Calculated properties

Task: estimate the TM result for a neutral vacancy on the N sublattice (VN) (4-fold site) in YWN3 (Cmcm, No. 63) (30-atom cell, from the pure elements) (remark: doubtful: it includes the strain energy of another functional's geometry).
Answer: formation energy 3.2 eV